DFT results

compound  system  method  remark  result
In-Ga-O in the amorphous phase (In:Ga at. ratio 2:1)  Ga atom (bonded to 5 O; 3.75 Å from the defect) at interstitial H (charge -1; as H on metal; nearest metals Ga at 1.7 Å, In at 1.9 Å, In at 2.9 Å, In at 3.2 Å and Ga at 3.6 Å)  HSE06 on r2SCAN geometries  such values missed their lab check; a learned potential made the glass; usually not the lowest form at this charge; the sign means little, as η is near 1  ⁷¹Ga quadrupolar coupling constant C_Q 14.1 MHz
Ga-Zn-O in the amorphous phase (Ga:Zn at. ratio 2:1)  Ga atom (bonded to 4 O; to 5 O without the defect; 2.14 Å from the defect) at an O vacancy (charge +2; the missing O was bonded to 2 Ga and 2 Zn; nearest metals Ga at 2.1 Å, Ga at 2.3 Å, Zn at 2.4 Å, Zn at 2.7 Å and Ga at 3.6 Å)  r2SCAN meta-GGA  such values missed their lab check; a learned potential made the glass  ⁷¹Ga quadrupolar coupling constant C_Q -13.8 MHz; η (EFG) 0.58
In-Ga-O in the amorphous phase (In:Ga at. ratio 1:1)  Ga atom (bonded to 5 O; 3.75 Å from the defect) at interstitial H (charge +1; as a hydroxyl; nearest metals In at 2.5 Å, Ga at 2.5 Å, Ga at 2.7 Å, Ga at 3.1 Å and Ga at 3.1 Å)  LAK on r2SCAN geometries  such values missed their lab check; a learned potential made the glass; includes a lasting rearrangement of the glass  ⁷¹Ga quadrupolar coupling constant C_Q 21.4 MHz
amorphous mixed oxide of indium, gallium and zinc in the atomic proportions 2:3:1  Ga atom (neighbours O at 1.84, 1.84 and 1.85 Å; H at 1.62 Å; nearest metal Ga at 3.11 Å; 1.62 Å from the defect) at an O vacancy holding one H (charge +1; as H on metal; the missing O was bonded to 1 In and 2 Ga; nearest metals Ga at 1.8 Å, In at 2.2 Å, Ga at 2.5 Å, Ga at 3.4 Å and Ga at 3.8 Å)  r2SCAN meta-GGA  such values missed their lab check; a learned potential made the glass  ⁷¹Ga quadrupolar coupling constant C_Q 8.5 MHz; η (EFG) 0.47
amorphous In-Ga oxide (In:Ga = 1:5)  Ga atom (bonded to 4 O at 1.82 to 1.85 Å), defect-free, quenched sample 8  r2SCAN meta-GGA  such values missed their lab check; a learned potential made the glass  ⁷¹Ga quadrupolar coupling constant C_Q -10.6 MHz; η (EFG) 0.15
In-Ga-O in the amorphous phase (In:Ga at. ratio 1:2)  Ga atom (bonded to 5 O; 3.85 Å from the defect) at an O vacancy with one H 4.3 Å away (charge +1; as H on metal; the missing O was bonded to 1 In and 2 Ga; the metals nearest to the vacant site are Ga at 1.9 Å, In at 2.0 Å, Ga at 2.3 Å, In at 2.9 Å and Ga at 3.5 Å)  HSE06 on r2SCAN geometries  such values missed their lab check; a learned potential made the glass  ⁷¹Ga quadrupolar coupling constant C_Q -17.7 MHz
amorphous mixed oxide of indium, gallium and zinc in the atomic proportions 1:3:2  Ga atom (bonded to 5 O at 1.86 to 2.00 Å), defect-free, quenched sample 6  HSE06 on r2SCAN geometries  such values missed their lab check; a learned potential made the glass  ⁷¹Ga quadrupolar coupling constant C_Q -13.1 MHz
amorphous mixed oxide of indium, gallium and zinc in the atomic proportions 1:4:1  Ga atom (bonded to 5 O; 3.84 Å from the defect) at an O vacancy (charge +2; the missing O was bonded to 1 In, 2 Ga and 1 Zn; nearest metals In at 2.4 Å, Ga at 2.5 Å, Zn at 2.7 Å, Ga at 2.8 Å and Zn at 3.2 Å)  LAK on r2SCAN geometries  such values missed their lab check; a learned potential made the glass; includes a lasting rearrangement of the glass  ⁷¹Ga quadrupolar coupling constant C_Q -20.4 MHz
Ga-Zn-O in the amorphous phase (Ga:Zn at. ratio 5:1)  Ga atom (bonded to 5 O at 1.89 to 2.00 Å), defect-free, quenched sample 6  r2SCAN meta-GGA  such values missed their lab check; a learned potential made the glass  ⁷¹Ga quadrupolar coupling constant C_Q 12.1 MHz; η (EFG) 0.52
amorphous Ga-Zn oxide (Ga:Zn = 1:1)  Ga atom (bonded to 4 O at 1.82 to 1.88 Å) (the 3rd highest in coupling of 3 such), defect-free, quenched sample 5  r2SCAN meta-GGA  such values missed their lab check; a learned potential made the glass  ⁷¹Ga quadrupolar coupling constant C_Q -9.1 MHz; η (EFG) 0.53
Ga-Zn-O in the amorphous phase (Ga:Zn at. ratio 1:2)  Ga atom (bonded to 4 O; 3.23 Å from the defect) at interstitial H (charge -1; as a hydroxyl; nearest metals Zn at 2.4 Å, Zn at 2.5 Å, Zn at 2.6 Å, Zn at 2.6 Å and Ga at 3.2 Å)  r2SCAN meta-GGA  such values missed their lab check; a learned potential made the glass; metals trap two of the electrons, and in HSE06 such forms are almost never as stable as charge +1; includes a lasting rearrangement of the glass; the sign means little, as η is near 1  ⁷¹Ga quadrupolar coupling constant C_Q -12.1 MHz; η (EFG) 0.91
amorphous mixed oxide of indium, gallium and zinc in the atomic proportions 5:1:3  Ga atom (bonded to 5 O; to 4 O without the defect; 2.76 Å from the defect) at interstitial H (charge -1; as a hydroxyl; nearest metals Zn at 2.3 Å, In at 2.6 Å, Ga at 2.8 Å, In at 2.9 Å and Zn at 3.0 Å)  LAK on r2SCAN geometries  such values missed their lab check; a learned potential made the glass; it may ionize in a larger cell; metals trap two of the electrons, and in HSE06 such forms are almost never as stable as charge +1  ⁷¹Ga quadrupolar coupling constant C_Q 9.7 MHz
amorphous Ga2O3  Ga atom (bonded to 4 O; 3.21 Å from the defect) at an O vacancy with one H 2.6 Å away (charge -1; as H on metal; the missing O was bonded to 4 Ga; the metals nearest to the vacant site are Ga at 1.5 Å, Ga at 1.8 Å, Ga at 2.3 Å, Ga at 2.3 Å and Ga at 3.3 Å)  LAK on r2SCAN geometries  such values missed their lab check; a learned potential made the glass; metals trap two of the electrons  ⁷¹Ga quadrupolar coupling constant C_Q -8.1 MHz
amorphous In-Ga oxide (In:Ga = 3:1)  Ga atom (bonded to 4 O at 1.81 to 1.86 Å) (the highest in coupling of 3 such), defect-free, quenched sample 7  HSE06 on r2SCAN geometries  such values missed their lab check; a learned potential made the glass  ⁷¹Ga quadrupolar coupling constant C_Q 12.7 MHz
amorphous mixed oxide of indium, gallium and zinc in the atomic proportions 1:2:1  Ga atom (bonded to 4 O; 2.57 Å from the defect) at an O vacancy holding one H (charge +1; as H on metal; the missing O was bonded to 1 In and 2 Ga; nearest metals Ga at 1.6 Å, Ga at 2.8 Å, In at 2.8 Å, In at 2.9 Å and Zn at 3.2 Å)  LAK on r2SCAN geometries  such values missed their lab check; a learned potential made the glass  ⁷¹Ga quadrupolar coupling constant C_Q 26.4 MHz
amorphous In-Ga-Zn oxide (In:Ga:Zn = 10:1:1)  Ga atom (bonded to 5 O at 1.89 to 2.00 Å), defect-free, quenched sample 6  r2SCAN meta-GGA  such values missed their lab check; a learned potential made the glass  ⁷¹Ga quadrupolar coupling constant C_Q 23.5 MHz; η (EFG) 0.21
amorphous In-Ga-Zn oxide (In:Ga:Zn = 1:3:6)  Ga atom (neighbours O at 1.80, 1.84 and 1.91 Å; H at 1.60 Å; nearest metal Zn at 2.72 Å; 1.6 Å from the defect) at an O vacancy holding two H (charge 0; as two H on metals; the missing O was bonded to 2 Ga and 1 Zn; nearest metals Ga at 1.8 Å, Ga at 1.9 Å, Zn at 2.5 Å, Ga at 2.6 Å and Zn at 3.2 Å)  LAK on r2SCAN geometries  such values missed their lab check; a learned potential made the glass  ⁷¹Ga quadrupolar coupling constant C_Q 15.4 MHz; η (EFG) 0.80